## elementary step Hf(NH)I₃* → HfNI₃* + H* at the Hf/N-terminated (100) surface of HfN
harmonic transition-state theory on rev-vdW-DF2 results
remark: this method missed its lab check on barriers
200 °C forward rate constant, log10(k/s⁻¹): -4.8
300 °C forward rate constant, log10(k/s⁻¹): -1.7
400 °C forward rate constant, log10(k/s⁻¹): 0.5
log10 of the reverse rate coefficient in s⁻¹ per surface site at 300 °C, for unit coverages of the reacting species: 0.7

## CH₃CH(CH₃)OH(a) → CH₃CH(CH₃)O(a) + H(a) on Ru(0001) precovered with 1.3 hexafluoroacetylacetonato ligands/nm², 1.59 nm² cell, hfac: hexafluoroacetylacetonate
harmonic transition-state theory on RPBE//rev-vdW-DF2 results
remark: the barrier may be too high, as the path starts above the reactants' lowest state; may be too fast, as any rise to the separated fragments isn't counted
200 °C forward rate constant, log10(k/s⁻¹): 3.1
300 °C forward rate constant, log10(k/s⁻¹): 4.9
400 °C forward rate constant, log10(k/s⁻¹): 6.1

## the reaction CCHCO* → CCHC* + O* on Ir(100)
harmonic transition-state theory on RPBE//rev-vdW-DF2 results
200 °C forward rate constant, log10(k/s⁻¹): -3.9
300 °C forward rate constant, log10(k/s⁻¹): -1.1
400 °C forward rate constant, log10(k/s⁻¹): 0.8
log10 of the reverse rate coefficient in s⁻¹ per surface site at 300 °C, for unit coverages of the reacting species: 7.5

## the reaction Pt(CH3)3(Cp)* → Pt(cyclo[CCHCHCHCH])(CH3)3* + H* on Si-terminated PtSi(011) (axes b < a < c) precovered with 17.7 Pt per nm², 1.58 nm² cell
harmonic transition-state theory on optB88-vdW//rev-vdW-DF2 results
remark: the same calculation in rev-vdW-DF2 missed its lab check on clean surfaces' barriers; an adsorbed state may be short-lived; the surface itself rearranges; may be too fast, as any rise to the separated fragments isn't counted
200 °C forward rate constant, log10(k/s⁻¹): 4.4
300 °C forward rate constant, log10(k/s⁻¹): 6.1
400 °C forward rate constant, log10(k/s⁻¹): 7.2